First-principles data

PBEsol on HSE06 geometries predicts that substitutional Y on the Hf site complexed with a vacant O site in hafnon (hafnium silicate) (charge 0, spin 1/2, about Cs symmetry, nucleus: Hf with 8 O at 2.09 to 2.27 Å, 3.64 Å from the atom with the most spin) (remark: this charge is never the stable one) has a net spin on the atom (in its Voronoi cell) of 0.011 electrons. PW6B95-D3(BJ)//ωB97X-D3(BJ) gives the vapor-phase conversion of SnH3Cl and SiH4 into SnH4 and SiH3Cl by exchange of ligands (remark: not checked against measurements) an activation enthalpy at 298 K (from separated reactants, singlet path) of 145.6 kJ/mol. rev-vdW-DF2 gives the reaction CH3CH2OH* → CH3CHOH* + H* on Rh(111) precovered with 2.5 Me-amd per nm² (1.57 nm² cell, Me-amd: N,N'-dimethylacetamidinate) (remark: not checked against measurements) a reaction energy (each species adsorbed separately) of -0.02 eV. DD-RSH-CAM gives Ca on Hf's site in HfO2 (P42/nmc) a displacement of the Ca atom from the lattice site (charge 0) of 0.10 Å. DFT (PBEsol) gives the band of the Si-N stretch of NH2 bonded to Si (2 modes per cell) at the reacting site before the step N-HfCl(NH2)2* + NH3 → N-Hf(NH2)3* + HCl (earlier: HfCl4 binds at N-H and loses Cl as HCl, then NH3 replaces the grafted group's Cl with NH2, releasing HCl (twice)) on (0001) face of beta-Si3N4 carrying 6.0 NH2 sites and 6.0 NH sites per nm² (cell covering 1.5 square nanometres) a mean length of the stretching bonds of 1.737 Å. r²SCAN+rVV10 gives the band of the umbrella of CH3 bonded to Si (3 modes per cell) at the reacting site after the step Si-H* + SiMe3(NMe2) → Si-SiMe3* + HNMe2 on H-passivated Si(110) surface with one H bonded to each top-layer Si (cell covering 1.3 square nanometres) (remark: not checked against measurements; the product may have lower forms) an infrared intensity (per cell, field normal to the surface) of 4.7 km/mol. binary-encounter-Bethe (BEB) theory on G0W0 levels//ωB97X-D3(BJ) predicts that gaseous Rh(chd) (name: (1,3-cyclohexadiene)rhodium) (remark: not checked against measurements) has a peak total electron-impact ionization cross section of 25.4 Å² and an electron energy at the peak of the ionization cross section of 69 eV. r²SCAN+rVV10//rev-vdW-DF2 gives the reaction N2O* → N2* + O* on Ir(111) precovered with 2.5 Me-amd per nm² (1.61 nm² cell, Me-amd: N,N'-dimethylacetamidinate) (remark: not checked against measurements) a reaction energy (each species adsorbed separately) of -1.99 eV. hybrid DFT (HSE06) predicts that substitutional Sn on the Ga site complexed with Zn on the Ga site in InGaZnO4 (IGZO) (P2/m) (Ga and Zn ordered in rows, charge +1, spin 1/2, about C1 symmetry, nucleus: Zn with 4 O at 1.93 to 1.97 Å, 2.54 Å from the atom with the most spin) (remark: the isotropic part lacks core polarization) has a principal ⁶⁷Zn hyperfine value (smallest in size) of -12.8 MHz, a principal ⁶⁷Zn hyperfine value (middle in size) of -18.6 MHz and a principal ⁶⁷Zn hyperfine value (largest in size) of -19.9 MHz. DFT (r2SCAN) gives a hydroxyl's H at an O vacancy holding two H (charge +2) in a-InGaZnO (In:Ga:Zn = 1:4:1) (remark: such values missed their lab check, which had only other elements; a learned potential made the glass; some sites aren't minima in HSE06; some sites include a lasting rearrangement of the glass) a size of the quadrupole coupling C_Q of ²H (mean over 9 sites) of 0.234 MHz, a size of the quadrupole coupling C_Q of ²H (lowest of 9 sites) of 0.172 MHz, a size of the quadrupole coupling C_Q of ²H (highest of 9 sites) of 0.289 MHz and a scatter (1σ) of the size of the quadrupole coupling C_Q of ²H (over 9 sites) of 0.033 MHz. harmonic transition-state theory on RPBE//rev-vdW-DF2 gives HCl* dissociation into Cl* and H* on N-precovered, Si-terminated tetragonal WSi2(112) (7.2 N/nm²) (1.24 nm² of surface per periodic cell) (remark: the surface itself rearranges; the saddle has no imaginary mode on a rigid slab) a log10 of the backward rate constant in s⁻¹ (300 °C, per site at unit coverages) of -3.8. r²SCAN+rVV10 predicts that an O atom (bonded to C, and to Al of the surface; O-C 1.30 Å, O-surface Al 1.90 Å) of intact adsorbed CoCp(CO)2 on bare AlN(10-10) (coverage 1.08 per nm²) has a height above the adsorbate-free surface's top heavy atom of 1.7 Å. PBE0-D3(BJ)//ωB97X-D3(BJ) predicts that the gas-phase dissociative ionization e⁻ + SbMe2(NHtBu) → SbMe2⁺ + NHtBu + 2 e⁻ (remark: not checked against measurements) has a thermochemical threshold energy at 0 K of 9.96 eV. PBEsol on HSE06 geometries gives H at an interstitial site complexed with H at an interstitial site in theta-alumina (charge +1, spin 1/2, about C1 symmetry, nucleus: O with 3 Al at 1.78 to 1.92 Å, 2.19 Å from the atom with the most spin) (remark: this charge is never the stable one) an isotropic ¹⁷O hyperfine coupling a of -38.1 MHz, an axial ¹⁷O hyperfine coupling b (A∥ = a + 2b) of -7.43 MHz, a quadrupole coupling eQVzz/h of ¹⁷O of 2.74 MHz and a net spin on the atom (in its Voronoi cell) of 0.045 electrons. DFT (r2SCAN) gives Sn-substituted AlAs (F-43m, 1.56% Sn occupancy on the Al site, 3.4×10²⁰ cm⁻³) (neutral dopants in a periodic supercell, undoped r2SCAN lattice parameters, without SOC) (remark: not checked against measurements) a calculated band gap of the undoped host of 1.808 eV. r²SCAN on HSE06 geometries gives substitutional Fe on the Ga site complexed with substitutional Zn on the Ga site in GaN (gallium nitride) (charge -1, spin 5/2, about Cs symmetry, nucleus: Ga with 4 N at 1.91 to 1.96 Å, 3.16 Å from the atom with the most spin, mean of 2 alike) (remark: the isotropic part lacks core polarization; in a test radical the isotropic part was over 25% off the all-electron value) an isotropic ⁶⁹Ga hyperfine coupling a of 10.5 MHz and an axial ⁶⁹Ga hyperfine coupling b (A∥ = a + 2b) of 1.42 MHz. r²SCAN+rVV10 predicts that a ferroelectric Pca2_1 Hf0.5Zr0.5O2(001) film sandwiched between Ti-terminated TiN(111) electrodes under short-circuit conditions (8 cation planes thick, ordered alloy, rock-salt TiN strained to fit the film, abrupt single-domain model, polarization counted from cubic fluorite, with Sc in place of all the outermost cations and 1/2 O removed for each outermost cation at its top interface, polarized toward the top interface, planes counted from the interface that the polarization points away from) (remark: not checked against measurements; the film became distorted at an interface) has a mean cation Bader charge in cation plane 7 of 2.65 e and a mean cation Bader charge in cation plane 8 of 1.76 e. hybrid DFT (HSE06) predicts that substitutional Ca on the Ga site complexed with substitutional In on the Ga site in beta-gallium oxide (C2/m) (charge 0, spin 1/2, on the Ga site with 6 O at a mean 2.00 Å and the Ga site with 6 O at a mean 2.00 Å, about C1 symmetry, nucleus: Ga with 6 O at 1.93 to 2.06 Å, 2.06 Å from the atom with the most spin) (remark: the isotropic part lacks core polarization) has a principal ⁶⁹Ga hyperfine value (smallest in size) of -43.7 MHz, a principal ⁶⁹Ga hyperfine value (middle in size) of -44.6 MHz and a principal ⁶⁹Ga hyperfine value (largest in size) of -45.6 MHz. DFT (r2SCAN) gives an ordered alloy formed by replacing 1 out of every 8 In atoms with Ge in InP (indium phosphide) (F-43m) (In7GeP8 (F-43m), uncharged cell, pure shear stress on (111) along [11-2], other stresses zero) a strain energy (at 1.4% shear strain) of 0.3 meV/atom, a strain energy (at 3.5% shear strain) of 2.1 meV/atom, a strain energy (at 7% shear strain) of 7.8 meV/atom, a strain energy (at 10.5% shear strain) of 16.4 meV/atom, a strain energy (at 14% shear strain) of 27.4 meV/atom and a strain energy (at 17.5% shear strain) of 40.6 meV/atom. hybrid DFT (HSE06) gives Pt_Si + H near the HfO2/SiO2/Si0.75Ge0.25(001) interface, Si0.75Ge0.25 pseudomorphically strained to Si (3.1 Å beneath interface 1 in Si0.75Ge0.25, upper (001) Si0.75Ge0.25–SiO2 interface) (remark: one site in one model; not checked against measurements) a passivation reaction energy (negative if exothermic) exchanging atoms with H2 molecules (Fermi level at mid-gap of Si0.75Ge0.25) of -0.19 eV. RPBE//rev-vdW-DF2 predicts that the reaction Si2Cl6* → SiCl2SiCl3* + Cl* on Si-terminated tetragonal MoSi2(112) precovered with 4.8 I per nm² (1.24 nm² cell) (remark: the barrier may be too high, as the path starts above the reactants' lowest state; the surface itself rearranges; the layer rearranges into a higher form than its reference, and a lower one may exist; the reactant is unbound in this method, so this means little) has an activation barrier from the adsorbed reactant of 3.65 eV. RPBE on rescaled r²SCAN geometries predicts that a free-standing 1.86 nm thick (0001) film of Ti (P63/mmc) (8 atomic layers) (remark: functionals differ widely on its moments) has a density of states at the Fermi level of 1.11 states/(eV atom). one-shot HSE06 on r²SCAN+rVV10 orbitals and geometries predicts that an unsupported (101) thin film of I41/amd anatase TiO2 with a thickness of 6 metal-atom layers ((2×1) surface supercell, unpassivated, 1 Ba_Ti + 1 V_O per 39 Å², dopants in the central layers) (remark: not checked against measurements; the k-mesh can miss a band edge) has an ionisation energy (face with the higher vacuum level) of 8.42 eV and an ionisation energy (face with the lower vacuum level) of 8.01 eV. PBEsol ΔSCF on r²SCAN geometries gives an O atom (bonded to 3 Al at 1.82 to 1.88 Å; 2.8 Å from the defect's centre; 3.3 Å into the amorphous Al2O3 from the electrode's outer plane) at interstitial O (1.3 Å outside the electrode's outer plane) in a stack of amorphous Al2O3 between W(110) electrodes with 6.2 more O per nm² (remark: atoms' shifts narrowly missed their lab check; one small model of the interface; the stack has a lower, rebuilt form) a core-level O 1s binding-energy shift (relative to the same atom without the defect) of -0.17 eV, an initial-state part of the O 1s shift (relative to the same atom without the defect) of -0.27 eV and a final-state (screening) part of the O 1s shift (relative to the same atom without the defect) of 0.10 eV. PBE0-D3(BJ)//ωB97X-D3(BJ) gives the post-reaction complex of the abstraction WO2Cl2 + SiCl3 → WO2Cl + SiCl4 in the gas phase (S = 1/2) (remark: not checked against measurements; strong spin-orbit coupling is left out) an enthalpy at 298 K relative to the separated reactants of -20.7 kJ/mol. RPBE predicts that P substituting for Co at the Σ3 (112)[1-10] symmetric tilt boundary in fluorite CoSi2 (one impurity atom per 1.04 nm²) (remark: not checked against measurements) has a segregation energy from a substitutional site in bulk CoSi2 (negative if bound) (most stable site) of -0.51 eV. HSE06 on r²SCAN geometries gives an O atom (bonded to 3 In and 1 Ga; 2.97 Å from the defect) at interstitial H (charge +1; as a hydroxyl; nearest metals In at 2.5 Å, In at 2.7 Å, Ga at 2.7 Å, In at 2.7 Å and In at 2.9 Å) in amorphous indium-gallium oxide (2:1 In:Ga) (remark: such values missed their lab check; a learned potential made the glass) a quadrupole coupling C_Q of ¹⁷O of -2.28 MHz. PBEsol on r²SCAN geometries predicts that Au on Zr's site in amorphous Zr41Si11N48 (mean over sites) (remark: not checked against measurements; a learned potential made the glass; some hops don't start from their lowest state; sites were chosen for an easy hop of the host's atom) has a barrier to hop into a neighbouring Zr vacancy of 0.35 eV. HSE06 on r²SCAN geometries gives a Zn atom (bonded to 4 O at 1.94 to 2.00 Å) in a-InGaZnO (In:Ga:Zn = 2:1:3) (pristine, quenched model 7) (remark: such values missed their lab check; a learned potential made the glass) a quadrupole coupling C_Q of ⁶⁷Zn of -12.5 MHz. G0W0@ωB97X-D3(BJ)//ωB97X-D3(BJ) predicts that gaseous Pd(CO)3 (name: tricarbonylpalladium) (remark: not checked against measurements) has a binding energy of occupied level 1 (counted from the highest, with levels of like energy grouped) of 9.1 eV, a binding energy of occupied level 2 (counted from the highest, with levels of like energy grouped) of 9.4 eV, a binding energy of occupied level 3 (counted from the highest, with levels of like energy grouped) of 10.1 eV, a binding energy of occupied level 4 (counted from the highest, with levels of like energy grouped) of 15.5 eV, a binding energy of occupied level 5 (counted from the highest, with levels of like energy grouped) of 16.3 eV and a binding energy of occupied level 6 (counted from the highest, with levels of like energy grouped) of 19.4 eV. PBEsol on r²SCAN geometries gives an extra Ru atom in amorphous MgAl2O4 (charge +2, Fermi level at mid-gap, mean over cells' lowest sites) (remark: not checked against measurements; a learned potential made the glass) a solution energy (against bulk Ru) of 4.24 eV and a solution energy (against a free Ru atom) of -3.53 eV. binary-encounter-Bethe (BEB) theory on G0W0 levels//ωB97X-D3(BJ) predicts that gaseous SiCl3(NMe2) (name: trichloro(dimethylamino)silane) (remark: not checked against measurements) has an electron energy at the peak of the ionization cross section of 71 eV.